(111) KSbO3-type Bi$_3$Ir$_3$O$_{11}$ surface by r²SCAN -> vacuum work function 5.37 eV
Mn$_2$B$_3$ (manganese boride) [Cmcm, No. 63], (170) face by r²SCAN -> vacuum work function 4.78 eV
Au-Tl compound Au$_7$Tl$_2$ [R$\bar{3}$m, No. 166], (11$\bar{2}$0) face by r²SCAN -> vacuum work function 4.20 eV
MnOs [Pmma], (001) surface by r²SCAN -> vacuum work function 4.40 eV
Tc3Co [P63/mmc], (10-10) surface by r²SCAN -> vacuum work function 4.68 eV
Fe$_3$Co$_4$Ge$_2$ (iron cobalt germanide) [P$\bar{3}$m1, No. 164], (01$\bar{1}$2) face by r²SCAN -> vacuum work function 4.35 eV
Th-Sc compound ThSc$_2$ [R$\bar{3}$m, No. 166], (10$\bar{1}$4) face by r²SCAN -> vacuum work function 3.40 eV
Zr-Ti compound ZrTi$_2$ [P6/mmm, No. 191], (21$\bar{3}$1) face by r²SCAN -> vacuum work function 3.40 eV
Ti3CuGa2 [Cmmm], (131) surface by r²SCAN -> vacuum work function 4.33 eV
Th$_3$Sn$_2$N$_2$ (thorium tin nitride) [C2/m, No. 12], (001) face by r²SCAN+rVV10 -> vacuum work function 4.18 eV
Ti$_3$NbC$_2$ (titanium niobium carbide) [R$\bar{3}$m, No. 166], (0001) face by r²SCAN -> vacuum work function 4.59 eV
Ni$_4$Au$_2$Si$_7$ (nickel gold silicide) [C2/m, No. 12], (113) face, spin-restricted by r²SCAN -> vacuum work function 4.90 eV
Dy-Mg-Co compound Dy$_4$MgCo [F$\bar{4}$3m, No. 216], (110) face, spin-restricted by r²SCAN -> vacuum work function 3.30 eV
(110) Heusler Fe$_2$TiGa surface by r²SCAN -> vacuum work function 4.35 eV
Y$_3$Zr$_2$N$_4$ (yttrium zirconium nitride) [C2/m, No. 12], (201) face by r²SCAN -> vacuum work function 2.80 eV
BaPt5Ge2 [Immm], (100) surface by r²SCAN -> vacuum work function 4.05 eV